According to PBEsol, CsYSe2 in R3m, #160 has a formation energy of -1.7 eV/atom.

At the PBEsol level, CdGaSbS in R3m, #160 (remark: without LO-TO splitting) shows a maximum zone-center phonon frequency (no LO-TO splitting) of 300 cm^-1.

According to PET-OMat-S (machine-learned potential), YHfPt4Al2 in P-6m2, #187 has a polycrystalline shear modulus in the Voigt-Reuss-Hill approximation of 53.28 GPa, a VRH-averaged elastic modulus E of 142.5 GPa, a single-crystal elastic constant C11 of 230.3 GPa, a single-crystal elastic constant C12 of 130.5 GPa, a single-crystal elastic constant C13 of 92.60 GPa and a single-crystal elastic constant C33 of 224.2 GPa.

At the HSE06 level, InGa5Sb6 in R3 (+2% biaxial strain in the (0001) plane) shows an average volume per atom of 31 Å^3/atom.

According to HISS+SOC, Si6CSn5 in C2 has an average volume per atom of 23 Å^3/atom.

At the PET-OMat-S (machine-learned potential) level, Y2GeS in R-3m shows a formation energy of -1.5 eV/atom.

At the r2SCAN level, BSiPN4 in R3, #146 (+4.5% biaxial strain parallel to (10-10), zero out-of-plane strain) shows a strain energy of 73.44 meV atom⁻¹ and a half-trace of the in-plane stress tensor (compression negative) of 20.41 GPa.

At the MS-PBEl level, YNiAuZn in R3m, #160 (+2.25% (0001) biaxial strain) shows an average volume per atom of 19 Å^3/atom.

At the HSE06 level, Ag2ZnTiTe4 in I-4, #82 shows a formation energy of -0.4 eV/atom.

According to rev-vdW-DF2, TiMoSe2Te2 in P-6m2, #187 has a formation energy of -0.6 eV/atom.

At the PET-MAD-S 1.6 (machine-learned potential) level, BaY in P63/mmc, #194 shows an average volume per atom of 41 Å^3/atom.

According to PBEsol, Mo8Pd in I4/mmm, #139 (fixed Nb8Pd cell) has an electronic DOS in a window of about ±0.2 eV centered on the Fermi energy of 1.046 states/eV per atom.